Simulation summary

Crystal & Case & Method & Remark & Result \\
\hline
near-interface carbon interstitial in SiO$_2$/4H-SiC(1$\bar{1}$00) & 1.0 Å into the amorphous SiO2 from interface 2, bonded to 1 C + 3 Si at charge +2, bonded to 1 C + 2 Si at charge -2, Fermi level at the VBM of 4H-SiC, against graphite & HISS & one site in one model; not converged with the cell's size; its depth differs with its charge; not checked against measurements & formation energy (charge -2) 9.87 eV \\
O atom in an interstitial position near the boundary between monoclinic HfO$_2$(001) and amorphous SiO$_2$ & 5.2 Å into the amorphous SiO2 from interface 2, bonded to 1 O + 2 Si at charge +1, bonded to 2 Si at charge -2, Fermi level at the VBM of monoclinic HfO2, against O2 molecules & r²SCAN & one site in one model; not checked against measurements & formation energy (charge +1) 2.27 eV; formation energy (charge 0) 1.32 eV; formation energy (charge -1) 3.36 eV \\
atomic H adsorbed on Si-terminated IrSi(011) (axes b < a < c) precovered with 12.7 H per nm² & 1.57 nm² cell & RPBE//rev-vdW-DF2 & the same calculation in rev-vdW-DF2 missed its lab check on clean surfaces & formation energy (against H2(g)) -0.11 eV; change in adsorption energy from the clean surface (positive if weaker) 0.12 eV \\
Ir(100) with adsorbed CH$_3$C(C)OH & - & optB88-vdW//rev-vdW-DF2 & the same calculation in rev-vdW-DF2 missed its lab check & formation energy (against CH4(g), H2O(g) and H2(g)) 2.01 eV \\